electron-induced heterolytic cleavage BCl2Br → BClBr⁺ + Cl⁻ in the gas phase
functional: CCSD(T)//ωB97X-D3(BJ)
remark: not checked against measurements
0 K thermochemical limit for the reaction: 8.71 eV

gas-phase DEA reaction TiOF2 + e⁻ → TiF2⁻ + O
functional: PBE0-D3(BJ)//ωB97X-D3(BJ)
remark: not checked against measurements
0 K thermochemical limit for the reaction: 5.64 eV

gas-phase dissociative ionization e⁻ + InMeI → InMe + I⁺ + 2 e⁻
functional: r2SCAN-D4//ωB97X-D3(BJ)
remark: not checked against measurements
0 K thermochemical limit for the reaction: 12.27 eV

gas-phase ion-pair formation e⁻ + As(tBu)Cl2 → As(tBu)Cl⁺ + Cl⁻ + e⁻
functional: CCSD(T)//ωB97X-D3(BJ)
remark: not checked against measurements
0 K thermochemical limit for the reaction: 7.70 eV

electron-induced heterolytic cleavage RuOCl4 → RuOCl3⁺ + Cl⁻ in the gas phase
functional: PBE0-D3(BJ)//ωB97X-D3(BJ)
remark: not checked against measurements
0 K thermochemical limit for the reaction: 7.66 eV

gas-phase I⁺ formation via e⁻ + NiI → Ni + I⁺ + 2e⁻
functional: PBE0-D3(BJ)//ωB97X-D3(BJ)
remark: not checked against measurements; includes a large, rough spin-orbit shift
0 K thermochemical limit for the reaction: 13.21 eV

dissociative ionization of gaseous HN3 to N2⁺ + NH + 2e⁻ by electron impact, parent molecule: hydrazoic acid
functional: r2SCAN-D4//ωB97X-D3(BJ)
0 K thermochemical limit for the reaction: 16.62 eV

gas-phase ion-pair formation e⁻ + IrCp(CO)(SMe2) → IrCp(SMe2)⁻ + CO⁺ + e⁻
functional: B2GP-PLYP-D3(BJ)//ωB97X-D3(BJ)
remark: not checked against measurements
0 K thermochemical limit for the reaction: 16.43 eV

the gas-phase dissociative ionization e⁻ + GeMe(OH)3 → Ge(OH)3 + CH3⁺ + 2 e⁻
functional: B2GP-PLYP-D3(BJ)//ωB97X-D3(BJ)
remark: not checked against measurements
0 K thermochemical limit for the reaction: 13.23 eV

electron-attachment-induced CHF2 loss from gas-phase CF3CHFCHF2 giving CF3CHF⁻, parent molecule: 1,1,1,2,3,3-hexafluoropropane
functional: CCSD(T)//ωB97X-D3(BJ)
remark: not checked against measurements
0 K thermochemical limit for the reaction: 2.46 eV

the gas-phase dissociative ionization e⁻ + Sn(hmds)2 → Sn(hmds)⁺ + hmds + 2 e⁻, hmds: bis(trimethylsilyl)amido
functional: r2SCAN-D4//ωB97X-D3(BJ)
remark: not checked against measurements
0 K thermochemical limit for the reaction: 8.87 eV

gas-phase dissociative electron attachment e⁻ + Sn(O)Me → SnO + CH3⁻
functional: r2SCAN-D4//ωB97X-D3(BJ)
remark: not checked against measurements
0 K thermochemical limit for the reaction: 0.75 eV

e + RuH(CO)3 → H + Ru(CO)3+ + 2e (dissociative ionization, gas phase)
functional: PBE0-D3(BJ)//ωB97X-D3(BJ)
remark: not checked against measurements
0 K thermochemical limit for the reaction: 10.05 eV

gas-phase dissociative electron attachment e⁻ + GeCl2(OMe) → GeCl(OMe) + Cl⁻
functional: ωB97M-V//ωB97X-D3(BJ)
remark: not checked against measurements
0 K thermochemical limit for the reaction: -1.80 eV

gas-phase dissociative ionization e⁻ + Se(NMe2)2 → Se(NMe2) + NMe2⁺ + 2 e⁻
functional: CCSD(T)//ωB97X-D3(BJ)
remark: not checked against measurements; a ground state's spin is unsure; the ion is taken intact, though it has a lower isomer
0 K thermochemical limit for the reaction: 10.84 eV

the gas-phase dissociative ionization e⁻ + ReO2Br → ReOBr + O⁺ + 2 e⁻
functional: CCSD(T)//ωB97X-D3(BJ)
remark: not checked against measurements; a large triples correction
0 K thermochemical limit for the reaction: 20.37 eV